{"formula": "Sc3Ir2Ga4 intermetallic", "sg": "C2/m", "case": "(001) facet, slab thickness = 13.9 Å", "xc": "PET-MAD-S 1.6 (machine-learned potential)", "E_surf [J m-2]": 1.49}
{"formula": "SrRuNiO6 (strontium ruthenium nickel oxide)", "sg": "P312", "case": "(11-20) facet, slab thickness = 10.0 Å", "xc": "DFT-HSE06", "remark": "doubtful: it includes the strain energy of another functional's geometry", "E_surf [J m-2]": 0.28}
{"formula": "MgTiIrAl intermetallic", "sg": "F-43m", "case": "(110) facet, slab thickness = 17.5 Å", "xc": "WC", "remark": "doubtful: it includes the strain energy of another functional's geometry", "E_surf [J m-2]": 1.92}
{"formula": "Sc2FeIn", "sg": "P4/mmm", "case": "(110) surface, 9.0 Å film", "xc": "WC", "remark": "doubtful: it includes the strain energy of another functional's geometry", "E_surf [J m-2]": 1.62}
{"formula": "Sc3PTe", "sg": "P2_1/m", "case": "(010) facet, slab thickness = 5.8 Å", "xc": "PET-MAD-S 1.6 (machine-learned potential)", "E_surf [J m-2]": 1.30}
{"formula": "Fe2CoPd3 intermetallic", "sg": "P4/mmm", "case": "(110) facet, slab thickness = 3.7 Å", "xc": "DFT-HSE06", "remark": "doubtful: it includes the strain energy of another functional's geometry", "E_surf [J m-2]": 1.54}
{"formula": "WCo", "sg": "R-3m", "case": "(11-20) surface, 4.0 Å film", "xc": "DFT-PBEsol", "E_surf [J m-2]": 2.84}
{"formula": "ordered In0.8Ga0.2P0.8Sb0.2", "sg": "Imm2", "case": "(010) facet, slab thickness = 6.3 Å", "xc": "DFT-HSE06", "remark": "doubtful: it includes the strain energy of another functional's geometry", "E_surf [J m-2]": 0.64}
{"formula": "CrPdAs", "sg": "Pnma", "case": "(010) surface, 3.8 Å film", "xc": "PET-OMat-S (machine-learned potential)", "E_surf [J m-2]": 0.99}
{"formula": "ScMnPt2", "sg": "I4/mmm", "case": "(100) surface, 8.2 Å film", "xc": "SevenNet-l3i5 (machine-learned potential)", "E_surf [J m-2]": 1.51}
{"formula": "Nb3W2Mo4 intermetallic", "sg": "P-3m1", "case": "(10-10) facet, slab thickness = 7.8 Å", "xc": "DFT-PBEsol", "E_surf [J m-2]": 3.39}
{"formula": "CaTiIr2Ge (calcium titanium iridium germanide)", "sg": "I-4m2", "case": "(100) facet, slab thickness = 4.0 Å", "xc": "PET-OMAD-S (machine-learned potential)", "E_surf [J m-2]": 1.42}
{"formula": "AuAlS2 (gold aluminum sulfide)", "sg": "P4_2/m", "case": "(101) facet, slab thickness = 4.2 Å", "xc": "MACE-MPA-0 (machine-learned potential)", "E_surf [J m-2]": 0.33}
{"formula": "ε1-Cu3Ge", "sg": "Pmmn", "case": "(001) surface, 4.5 Å film", "xc": "SevenNet-0 (machine-learned potential)", "E_surf [J m-2]": 0.78}
{"formula": "YTlGeBr6", "sg": "P312", "case": "(11-20) surface, 14.4 Å film", "xc": "r2SCAN+SOC", "remark": "doubtful: it includes the strain energy of another functional's geometry", "E_surf [J m-2]": 0.17}
{"formula": "TmSeO3Cl", "sg": "Pnma", "case": "(010) facet, slab thickness = 6.9 Å", "xc": "DFT-PBEsol", "E_surf [J m-2]": 0.37}
{"formula": "SrCrMn2F8", "sg": "Cmmm", "case": "(100) surface, 3.5 Å film", "xc": "DFT-r2SCAN", "remark": "not the ground state", "E_surf [J m-2]": 0.55}
{"formula": "Ag2CdSiTe4", "sg": "I-42m", "case": "(100) facet, slab thickness = 15.7 Å", "xc": "MS-PBEl", "remark": "doubtful: it includes the strain energy of another functional's geometry", "E_surf [J m-2]": 0.35}
{"formula": "Pt2PdIn4 intermetallic", "sg": "R-3m", "case": "(10-11) facet, slab thickness = 10.8 Å", "xc": "PET-OMAD-S (machine-learned potential)", "E_surf [J m-2]": 0.84}
{"formula": "Nb2WCN2", "sg": "P-6m2", "case": "(11-20) surface, 5.9 Å film", "xc": "DFT-PBEsol", "E_surf [J m-2]": 3.04}
{"formula": "CaPtH4 (calcium platinum hydride)", "sg": "Immm", "case": "(100) facet, slab thickness = 11.6 Å", "xc": "TM", "remark": "doubtful: it includes the strain energy of another functional's geometry", "E_surf [J m-2]": 0.71}
{"formula": "PdAu2Zn6 intermetallic", "sg": "C2/m", "case": "(100) facet, slab thickness = 12.5 Å", "xc": "DFT (LDA)", "remark": "doubtful: it includes the strain energy of another functional's geometry", "E_surf [J m-2]": 1.89}
{"formula": "Cs2IrOCl5", "sg": "Cmcm", "case": "(001) facet, slab thickness = 8.6 Å", "xc": "DFT-PBEsol", "E_surf [J m-2]": 0.08}
{"formula": "Y5Ru4Ni", "sg": "P4/mmm", "case": "(101) surface, 13.2 Å film", "xc": "MACE-MPA-0 (machine-learned potential)", "E_surf [J m-2]": 1.59}
{"formula": "Rb2TeSe2", "sg": "Cmc21", "case": "(110) surface, 6.3 Å film", "xc": "MS0", "remark": "doubtful: it includes the strain energy of another functional's geometry", "E_surf [J m-2]": 0.17}
{"formula": "Sc2Pd3Sn2 intermetallic", "sg": "R3m", "case": "(11-20) facet, slab thickness = 6.8 Å", "xc": "HISS", "remark": "doubtful: it includes the strain energy of another functional's geometry", "E_surf [J m-2]": 1.33}
{"formula": "Hf4NbC5 (hafnium niobium carbide)", "sg": "I4/m", "case": "(100) facet, slab thickness = 10.8 Å", "xc": "DFT-PBEsol", "E_surf [J m-2]": 2.64}
{"formula": "In3Se4 (indium selenide)", "sg": "C2/m", "case": "(010) facet, slab thickness = 9.9 Å", "xc": "DFT-HSE06", "remark": "doubtful: it includes the strain energy of another functional's geometry", "E_surf [J m-2]": 0.19}
{"formula": "Ca2BiF", "sg": "P21/c", "case": "(001) surface, 3.4 Å film", "xc": "DFT-r2SCAN", "E_surf [J m-2]": 0.48}
{"formula": "Ta2NbSiC4", "sg": "P3m1", "case": "(11-20) facet, slab thickness = 4.9 Å", "xc": "PET-MAD-S 1.6 (machine-learned potential)", "E_surf [J m-2]": 2.16}
{"formula": "orthorhombic WP2", "case": "(100) facet, slab thickness = 6.3 Å", "xc": "DFT-PBEsol", "E_surf [J m-2]": 2.61}
{"formula": "MgLaSc2Pd4 intermetallic", "sg": "R-3m", "case": "(11-20) facet, slab thickness = 9.1 Å", "xc": "DFT-PBEsol", "E_surf [J m-2]": 1.25}